First-principles data

(2×1)-reconstructed Si0.5Ge0.5(100) surface with each dimer atom capped by a single H, band of the Ge-H stretch of GeH bonded to Ge and two Si (one mode per cell) at the reacting site after the step Si-H* + Hf(NMe2)4 → Si-Hf(NMe2)3* + HNMe2, 1.2 nm² surface cell
functional: PBEsol
remark: one random arrangement of the alloy; the product may have lower forms
d_avg of the bonds involved in the stretching mode: 1.553 Å

wurtzite-structure GaN with 33.3% of its cation sites occupied by Gd, film orientation (0001), -2% biaxial strain, single quasi-random Ga32Gd16N48 supercell, mono-domain
functional: PBEsol
remark: not checked against measurements
stiffness matrix element C11: 218 GPa
stiffness matrix element C12: 121 GPa
stiffness matrix element C13: 118 GPa
stiffness matrix element C33: 239 GPa
stiffness matrix element C44: 42 GPa

amorphous Ga-Zn oxide (Ga:Zn = 2:1), O atom (bonded to 3 Ga; 2.67 Å from the defect) at an O vacancy holding one H (charge -1; as H on metal; the missing O was bonded to 2 Ga and 2 Zn; nearest metals Ga at 1.1 Å, Ga at 1.7 Å, Zn at 2.5 Å, Ga at 3.2 Å and Zn at 3.4 Å)
functional: r²SCAN
remark: such values missed their lab check; a learned potential made the glass; metals trap two of the electrons, and in HSE06 such forms are almost never as stable as charge +1; includes a lasting rearrangement of the glass
¹⁷O NMR quadrupolar coupling parameter C_Q: 6.19 MHz
EFG asymmetry parameter η: 0.12

the gas-phase dissociation YCl2(OMe)⁻ → YCl2 + OCH3⁻
functional: ωB97M-V//ωB97X-D3(BJ)
remark: not checked against measurements
dissociation energy (T = 0 K): 4.58 eV

amorphous In-Ga-Zn oxide (In:Ga:Zn = 5:1:3), In atom (neighbours O at 2.14, 2.14, 2.15 and 2.16 Å; nearest metal In at 3.15 Å; 1.99 Å from the defect) with the most spin in its sphere at an O vacancy (charge +1; the missing O was bonded to 4 In; nearest metals In at 2.0 Å, In at 2.3 Å, In at 2.4 Å, In at 2.6 Å and In at 3.7 Å)
functional: LAK on r2SCAN geometries
remark: a learned potential made the glass; it may ionize in a larger cell; this form is never the stable one in HSE06
site-projected s spin magnetisation (PAW sphere): 0.120 electrons
on-site p spin magnetisation within the PAW radius: 0.100 electrons
d-orbital spin population in the atom's PAW sphere: -0.001 electrons

ferroelectric LiTaO3 [R3c], interstitial Mg
functional: r2SCAN with HSE06 band edges + a polaron self-interaction correction
remark: a lower state may be missing; the host's gap is unsure; the guest may have taken a host atom's site
E(+2/+1) - E_VBM: 5.00 eV
E_CBM - E(+2/+1): 0.43 eV

amorphous 3:1:1 indium-gallium-zinc oxide, In atom (bonded to 5 O at 2.06 to 2.20 Å), melt-quench model no. 3, without defects
functional: r2SCAN with semicore states
remark: such values missed their lab check, which had only other elements; a learned potential made the glass
nuclear quadrupole interaction constant C_Q(¹¹⁵In): -209 MHz

elementary step CH3N(CH3)CH2CH2NCH3* + * → CH3N(CH3)CH2CH2NCH2* + H* on CoSi2(111) with Si termination
functional: rev-vdW-DF2
stretched C-H bond length in the TS geometry (bond breaking): 1.75 Å
abs(ν_imag) at the TS, rigid slab: 665 cm-1
Bader charge on the adsorbate in the transition state (net): -0.63 e
zero-point energy correction to the forward activation energy: -0.21 eV

thermal ALD of Ir on Ir(111) using sequential pulses of Ir(acac)3, O2 and NH3, doses: 10 Pa for 2 s then 100 Pa for 10 s then 100 Pa for 10 s, with 5 s purges, acac: acetylacetonate
functional: a mean-field microkinetic model on rev-vdW-DF2 (worse than guessing on published processes)
remark: this model missed its lab check; the model has no sink for the precursor's carbon, so any that stays limits growth; rests on which adsorbates are assumed to crowd each other; the precursor may go on decomposing, so the real window may end far lower; the film may be impure
bottom of the ALD process temperature window, scan of 50–400 °C: 175 °C

CsCl-type RuAl Σ3 (112)[1-10] symmetric tilt boundary with Mg replacing Ru, 1.15 solutes per nm² of boundary
functional: PBEsol + Landauer transport
remark: the same calculation in r2SCAN missed its lab check on pure metals' clean boundaries; may not be converged
ΔRA relative to the clean boundary: 0.232 fΩ m²
area-normalized resistance: 0.854 fΩ m²
average probability of electron reflection: 53.8 %
areal Landauer conductance: 0.6300 ×10¹⁵ S/m²

first saddle point along the Si–N bond-breaking path for Si(CH3)2(NH2)-NHSiH3 (SiCN cluster model) + HF + H3O⁺ in water, 3 further explicit waters, etchant at 1 mol/L, its parts already together, associative path; at this point: Si-F forms and H transfer
functional: B3LYP-D4/C-PCM
Si(central)–N(leaving) bond length: 1.746 Å
imaginary-mode frequency ν_i (magnitude): 161 cm-1
Si-F distance (forming bond): 2.337 Å
attack angle relative to the bond to the leaving group: 79 deg

a-InGaZnO4 with OH coverage of 6.9 nm⁻², surface Ga atom (bonded to 3 O, and to O of the adsorbate; 1.2 Å below the adsorbate-free surface's top heavy atom) beside intact adsorbed AlMe2(OiPr), surface coverage 0.86 nm⁻²
functional: r2SCAN on r2SCAN+rVV10 geometries
remark: one small patch, and a learned potential made the glass; the surface is metastable, as it has a lower form; a bond of the surface opens
ground-state Bader charge of Ga: 1.91 e
final-state Bader charge of Ga, including the core-hole charge: 2.30 e

W in place of one N atom in the top plane of the N-terminated ε-TaN(10-11) surface, tungsten relaxes away from the ideal site
functional: BEEF-vdW on rescaled rev-vdW-DF2 geometries
remark: the same calculation in rev-vdW-DF2 missed its lab check on pure metals
substitution energy (W taken from solid W, N returned to gaseous NH3 minus 3/2 H2): 4.50 eV

polar orthorhombic ZrO2 (No. 29) with Y on 6.25% of cation sites, filling adjacent cation planes perpendicular to the b axis one after another, and compensating vacancies on 1.56% of O sites, zero stress, Zr30Y2O63 supercell, lowest-energy unconstrained polarization switching path found for 32 formula units
functional: r2SCAN+rVV10
remark: not checked against measurements
energy barrier to polarisation reversal, ΔE_b: 20.8 meV per formula unit

SiFN(CH3)2 adsorbed on Ru/Si-terminated CsCl-type RuSi(110)
functional: rev-vdW-DF2
net atoms-in-molecules (AIM) charge of the adsorbate: 0.07 e
work function shift on adsorption at 1 adsorbate per 0.97 nm²: -0.70 eV
wavenumber of the stiffest harmonic adsorbate mode: 3026 cm-1

alpha-cristobalite SiO2(101) with 4.9 surface Si-H sites/nm², reaction Si-H* + MoOCl4 → Si-(MoOCl4·H)*, surface cell area 1.63 nm²
functional: r2SCAN+rVV10
remark: this method missed its lab check on barriers
activation barrier from the adsorbed state: 1.27 eV
E_TS − E(separated reactants): 0.77 eV

Σ33 (441)[1-10] symmetric tilt grain boundary in fcc Al
functional: r²SCAN
remark: this method missed its lab check
GBE: 0.59 J/m2
area-normalized excess volume: 0.36 Å

B-Ta2O5 [#15], Pt replacing Ta (Pt_Ta)
functional: r2SCAN with HSE06 band edges
remark: a further charge may be stable
lowest value of q among the stable charge states: -3 e

platinum silicide PtSi [#62], unsupported nanowire of diameter 0.57 nm with its axis along [010], made, 6 atoms per unit cell, composition Pt3Si3
functional: r²SCAN
remark: magnetic here, unlike the bulk, perhaps spuriously; another spin state competes
DOS at E_F: 0.623 states/(eV atom)

C2H5(ads) on Mo(110), supercell area of 1.12 nm²
functional: rev-vdW-DF2
remark: a forced packing, past saturation
average formation energy per adsorbate at a coverage of 9.8 nm⁻², relative to gas-phase CH4 and H2: 1.64 eV

gas-phase dissociative electron attachment e⁻ + 4-MeC6H4NH2 → C7H8N (SMILES Cc1ccc([NH])cc1) + H⁻, parent molecule: 4-methylaniline
functional: CCSD(T)//ωB97X-D3(BJ)
remark: not checked against measurements
thermochemical reaction threshold ΔE(0 K): 3.11 eV

bare W(110), O atom (in C5O5W; bonded to C; one of 3 alike) of reacted W(CO)6 (split into C5O5W (on W) and CO (on W)), coverage 0.88 per nm²
functional: r2SCAN+rVV10
remark: other products may be lower
bond length d(O-C): 1.14 Å
z − z(top heavy atom of the adsorbate-free surface): 4.5 Å

(Sc, Ta)-codoped t-HfO2 (P42/nmc) with dopants on 3.12% and 3.12% of cation sites, respectively, fully relaxed, single Hf30ScTaO64 SQS
functional: r²SCAN
remark: the same calculation in r2SCAN+rVV10 missed its lab check; the tetragonal cell is distorted, and is tetragonal only on average; the cell is held, and may deform if free; linear only in small fields; functionals disagree widely
tr(ε^S)/3 (static, relative): 34.7
smallest principal component of the clamped static dielectric tensor: 18.7
intermediate principal value of the clamped static dielectric tensor: 34.2
greatest principal value of the static relative permittivity tensor at zero strain change: 51.3

layer of N adatoms on Si-terminated RhSi (011) (MnP-type, axes b < a < c), supercell area of 1.58 nm²
functional: r2SCAN+rVV10//rev-vdW-DF2
remark: not checked against measurements; the surface itself rearranges; lies above a mixture of thinner and denser layers in rev-vdW-DF2; may be too high, as it was run without spin
ΔE_f per adsorbate at 2.5 nm^-2 vs. N2(g), mean: 0.57 eV
ΔE_f per adsorbate at 5.1 nm^-2 vs. N2(g), mean: 0.51 eV